crystal  space group  method  result
monoclinic Li$_3$Ti$_2$V$_2$O$_8$  C2/m, No. 12  r2SCAN+U  largest spin magnetic moment in an atom-centered sphere 1.94 μB
orthorhombic MnCoP$_2$  Pmc2$_1$, No. 26  r2SCAN  largest spin magnetic moment in an atom-centered sphere 1.79 μB; energy change from the most favourable altermagnetic order to the most favourable competing order -114 meV per magnetic atom
Sc6O  Pnma  r2SCAN  largest spin magnetic moment in an atom-centered sphere 0.25 μB; energy change from the most favourable altermagnetic order to the most favourable competing order -17 meV per magnetic atom
Bi₂NiRuO₈ (bismuth nickel ruthenium oxide)  Cmmm  r2SCAN+U  largest spin magnetic moment in an atom-centered sphere 1.65 μB